DFT results

We ran B3LYP-D4/C-PCM on the fourth transition state in the aqueous cleavage of the Ge-O bond of Ge(OH)F2-OSiH3 (a cluster model of SiGe's oxide) by H3PO4 (3 further explicit waters, etchant at 1 mol/L, associative path; at this point: H transfer) and found that its internuclear distance of the scissile Ge–O bond to the leaving group is 2.058 angstrom and its magnitude of the imaginary vibrational frequency is 372 cm^-1.
When the second transition state in the aqueous cleavage of the Ge-O bond of Ge(OH)3-OH by HF with H3O⁺ (3 further explicit waters, etchant at 1 mol/L, its parts already together, associative path; at this point: Ge-O breaks) is calculated with B3LYP-D4/C-PCM, the internuclear distance of the scissile Ge–O bond to the leaving group is 2.756 angstrom and the magnitude of the imaginary vibrational frequency is 74 cm^-1.